Q: What does DFT-r2SCAN give for ScNbCu (space group P4/nmm)?
A: The electrons per atom (filled shells, Sc 3d) is 1.9, the band centre from the Fermi level (filled shells, Sc 3d) is -1.61 eV, the electrons per atom (filled shells, Nb 4d) is 4.4, the band centre from the Fermi level (filled shells, Nb 4d) is -1.60 eV, the electrons per atom (filled shells, Cu 3d) is 9.7 and the band centre from the Fermi level (filled shells, Cu 3d) is -3.08 eV.